Task: estimate the PW91 result for Si6Ge3CSn2 in P1, no. 1 (biaxial ε∥ = +3%, (010) plane).
Answer: theoretical bandgap energy 0.0 eV

Task: estimate the DFT-PBEsol result for TeSe in P4/mmm, no. 123 (ε_[110] = -1.5%, uniaxial).
Answer: theoretical bandgap energy 0.0 eV
Measurements on unstrained Se0.5Te0.5 (alloy, P3121) find an optical gap of 0.75 eV (approximate, nominal composition, optical absorption).

Task: estimate the HSEsol result for AlCdInO4 in R3m (at 7.5 GPa).
Answer: theoretical bandgap energy 2.6 eV

Q: What does GW (G0W0@PBE) give for HfSnO4 in Cmmm, no. 65?
A: The theoretical bandgap energy is 3.7 eV.

Task: estimate the HSE03 result for SnSi5 in P21/m (+2% biaxial strain in the (001) plane).
Answer: theoretical bandgap energy 0.7 eV

Task: estimate the PBE0 result for AlBNAs in P-6m2, no. 187 (same cell size and shape as AlBNP).
Answer: theoretical bandgap energy 1.5 eV

Q: What does DFT-HSE06 give for CdHgAsBr in R3m, no. 160?
A: The theoretical bandgap energy is 0.0 eV.

Q: What does DFT-PBEsol give for brannerite CdV2O6 (biaxially strained by +3% in the (010) plane, cell otherwise fixed)?
A: The theoretical bandgap energy is 2.3 eV.

Task: estimate the DFT (LDA) result for Hg2SnSe4 in I-4, no. 82 (biaxial ε∥ = -1%, (001) plane).
Answer: theoretical bandgap energy 0.0 eV

Q: What does PBE0@PBE give for PTaF8 in Cmmm, no. 65 (same cell size and shape as AsTaF8)?
A: The theoretical bandgap energy is 4.6 eV.

Q: What does MS2 give for CsPbBr2I in Amm2, no. 38?
A: The theoretical bandgap energy is 1.5 eV.

Q: What does DFT-PBEsol give for defect chalcopyrite CdGa2Te4?
A: The theoretical bandgap energy is 1.1 eV.